Calculations on Ti₂MoWC₂ (space group P3m1) (1/1 SL) with BLYP yield a computed band gap of 0.00 eV.
With rev-vdW-DF2, we obtain for HfZrTi2Ge4 (space group Pmm2) (2 + 2 superlattice) a computed band gap of 0.00 eV.
With WC, we obtain for IrPt (space group P6̄m2) (1/1 SL) a computed band gap of 0.00 eV.
With HSEsol, we obtain for CsLuScCAs (space group P4mm) (1/1 SL) a computed band gap of 1.31 eV.
Calculations on a sheet of GeBi₂Te₄ (bilayer, parallel stacking, Te above subsurface Te) with LDA yield a computed band gap of 0.00 eV.
With HSE06, we obtain for a sheet of PtSSe (two layers, turned 180°, Se over Se) a computed band gap of 1.30 eV.
With LDA, we obtain for a sheet of indium(II) telluride a computed band gap of 1.66 eV.
With r2SCAN, we obtain for PdPtGe2 (space group Pmc21) a computed band gap of 0.00 eV.
Calculations on Zn6SSe5 (space group Cm) with HSE06@PBE yield a computed band gap of 2.42 eV.
With WC, we obtain for ordered HgTe₀.₅Se₀.₅ (space group P3m1) (2/2 SL) a computed band gap of 0.00 eV.
With mBJ, we obtain for Al₂LaSbO₆ (space group P4/mmm) (2/2 SL) a computed band gap of 2.86 eV.
Calculations on ordered Ta₀.₅Nb₀.₅Re (space group C2/m) with PBE yield a computed band gap of 0.00 eV.
Calculations on Fe₂MnCoB₄ (space group Pm) (1/1 SL) with PBE yield a computed band gap of 0.00 eV.
Calculations on Li2SrNb2O7 (space group I4/mmm) with HSE06@PBE yield a computed band gap of 3.53 eV.
With LDA, we obtain for a sheet of zirconium nitride bromide (180°-twisted bilayer, Br-on-Br stacking) a computed band gap of 1.49 eV.
Calculations on Cs₂Na₂TeS (space group P2₁/m) (2/2 SL) with PBE yield a computed band gap of 2.05 eV.
Calculations on GaBP₂ (space group P3m1) with GW (G0W0 from PBEsol) yield a computed band gap of 0.99 eV.
Calculations on tetragonal AISe with PW91 yield a computed band gap of 0.00 eV. In experiments on it, the band gap is 1.24 eV (chalcopyrite).
Calculations on Cs₂AgAuO₂ (space group Amm2) (2/2 SL) with HSE06@PBE yield a computed band gap of 2.49 eV.
With PBEsol, we obtain for MnCoP₄ (space group P2/m) a computed band gap of 0.00 eV.
With PW91, we obtain for paraelectric lithium metaniobate a computed band gap of 2.40 eV. As measured, LiNbO3 (R3c) has an optical gap of 3.68 eV (direct, stoichiometric composition).
With r2SCAN+rVV10, we obtain for Pb₂Sn₂TeSSe₂ (space group P4/mmm) (1/1 SL) a computed band gap of 0.00 eV.
With r2SCAN, we obtain for In2AlGaAs4 (space group Pm) (1 + 1 superlattice) a computed band gap of 0.69 eV.
Calculations on lead dichloride (space group Fm3̄m) with HSE06@PBE yield a computed band gap of 4.29 eV. In experiments on PbCl2 (orthorhombic, Pnma), the band gap is 4.86 eV (5 K, from n=1 and n=2 excitons, assumed hydrogenic, exciton series).